HSE06 on r2SCAN geometries predicts that an H atom (of a hydroxyl; nearest O at 0.982 and 1.92 Å; its O has Zn at 2.02 Å (which has 4 O), In at 2.09 Å (5 O)) at interstitial H (charge -1; as a hydroxyl; nearest metals Zn at 2.4 Å, In at 2.6 Å, In at 2.6 Å, In at 2.9 Å and Zn at 3.2 Å) in low-density a-InGaZnO4 model with ρ = 4.75 g·cm⁻³ (remark: such values missed their lab check, which had only other elements; a learned potential made the glass; it may ionize in a larger cell; metals trap two of the electrons, and in HSE06 such forms are almost never as stable as charge +1) has a C_Q(²H) of 0.243 MHz and an EFG asymmetry parameter η of 0.04.